compound & symmetry & functional & volume-normalised absorption cross-section of a small spherical particle in water over 400–700 nm [μm²/μm³] & volume-normalised absorption cross-section of a small spherical particle in water over 700–1350 nm [μm²/μm³] \\
\hline
SmAuAl & Pnma & r²SCAN & 22 & 5.6 \\